Simulation summary

According to DD-PBE0 on HSE06 geometries, osmium on the aluminum site ($\mathrm{Os_{Al}}$) in wurtzite AlN (P6$_3$mc) (charge +2, spin 1/2, about Cs symmetry, nucleus: Al with 4 N at 1.85 to 1.97 Å, 3.15 Å from the atom with the most spin, mean of 2 alike) has a ²⁷Al quadrupolar coupling constant of 9.60 MHz and an integrated spin magnetization in the atom's Voronoi volume of 0.008 electrons.